crystal, case, method, remark, gain in potential energy (at 355 fs) [eV], gain in potential energy (at 521.1 fs) [eV]
"non-crystalline Al2O3 with F, in reconstructed form", "one impact of a neutral 50 eV Ar atom, incident at 90° to the surface plane, undeflected path 0.41 Å from Al and 1.94 Å from O, respectively 1.6 and 0.8 Å beneath the highest host atom, depth positive below that atom, target temperature 0 K", r²SCAN molecular dynamics, "one trajectory, not a mean; a learned potential made the glass", 13.15, 7.97